DFT results

1. c-silicon, H in an interstitial position adjacent to Ag at a substitutional site, charge 0, spin 1, about C3v symmetry, nucleus: Si with 4 Si at 2.33 to 2.36 Å, 2.33 Å from the atom with the most spin, mean of 6 alike: DFT-HSE06 (remark: not fully relaxed; the isotropic part lacks core polarization) ²⁹Si HFC Axx (principal value of smallest magnitude) 0.46 MHz, middle principal silicon-29 HFC value by magnitude 0.73 MHz, ²⁹Si principal hyperfine coupling constant of largest magnitude -3.92 MHz